Simulation summary

formula  symmetry  case  method  remark  result
anatase TiO2 with 1 Sn for Ti in 8 formula units  -  (001) film at -2% biaxial strain, space group P-42m, the ideal anatase cell's axes a ≤ b  PBEsol on r2SCAN+rVV10 geometries  not checked against measurements; its symmetry isn't settled  average Born effective charge of Ti along the a axis 6.35 e; average Z*bb(Ti) 6.35 e; mean Ti Born charge Z* parallel to the c axis 5.33 e; average Born effective charge of Sn along the a axis 4.68 e; average Z*bb(Sn) 4.68 e; mean Sn Born charge Z* parallel to the c axis 4.83 e
hexagonal Hf  P63/mmc  diffusion of interstitial N  DFT-r2SCAN  this method missed its lab check on diffusivities  Em (3D diffusion, without ZPE) 2.80 eV; 3D migration energy barrier Em with zero-point correction 2.79 eV